DFT results

ordered Cd0.8Hg0.2Se (space group I4/mmm) was studied in PET-OMat-S (machine-learned potential), where its elastic constant C44 equals 24.27 GPa, its Poisson's ratio (Hill average) equals 0.300, its longitudinal speed of sound in a polycrystal equals 3.592 km/s, its transverse speed of sound in a polycrystal equals 1.919 km/s and its elastic Debye temperature equals 221.4 K.
Pb2AlTaO6 (space group P4/mmm) was studied in DFT-LDA, where its hole mass (harmonic mean over directions) equals 0.447 m_e.
Within GAM, ordered Ta0.5Nb0.5Fe2 (space group P-3m1) (remark: doubtful: it includes the strain energy of another functional's geometry) is found to have a formation energy of -0.03 eV per atom.
Within HSE06 hybrid DFT, ZrTeSe (space group P1) (P1 ordered phase, 67% dissimilar pairs) (remark: doubtful: it includes the strain energy of another functional's geometry) is found to have an energy relative to the Cm order of 1.323 meV/atom.